We ran hybrid DFT (HSE06) on BeCdS₂Te₂Zn₂ [Pm] and found that its mixing energy relative to Cd₃BeS₂Te₂ and Zn₃BeS₂Te₂ in the Pm structure is -1.608 meV atom⁻¹.